First-principles data

CrOSe (space group C2/m) | r²SCAN+SOC | anisotropy constant K 0.15 MJ/m³ | E_MAE 0.044 meV per magnetic atom
tetragonal Ga₂AuNb (space group P4/mmm) | DFT-r2SCAN | electric field gradient (EFG) Vzz at gold nuclei 25.6 ×10²¹ V/m² | asymmetry parameter η of the Au EFG tensor 0.00
monoclinic PtTa₂Se₇ (space group C2/m), valence-band holes | r²SCAN+SOC (remark: The undoped crystal's own electrons and holes change the coefficient by 10 μV/K or more up to 10²⁰ per cm³ at 300 K, up to 10²¹ at 600 K and up to 10²¹ at 900 K, and the second set's often at heavier doping and lower temperature too. Those values, of which some even have their sign reversed, hang on the overlap, and on giving electrons and holes the same relaxation time. r2SCAN can close a real gap) | absolute Seebeck coefficient S(T = 900 K) at doping level N = 1e+20 cm⁻³ -6 μV/K
tetragonal AuSrGe₃ (space group I4mm), Au-197 Moessbauer spectrometry | DFT-r2SCAN | nuclear quadrupole splitting of Au -0.68 mm/s | electric field gradient (EFG) Vzz at gold nuclei -6.42 ×10²¹ V/m² | asymmetry parameter η of the Au EFG tensor 0.00